Computed values

Within optB88-vdW//rev-vdW-DF2, cyclo[C(C(CH3)2)CH(O)CHC(CH2)CHCH](ads) on Ru(0001) (remark: the same calculation in rev-vdW-DF2 missed its lab check) is found to have an E_form (ref. CH4(g), H2O(g), H2(g)) of 7.34 eV.
Within r2SCAN+rVV10, H substitutional at the Se site of freestanding single-layer 1T-SnSe2 is found to have a q at EF = E_VBM + Eg/2 of 1 e.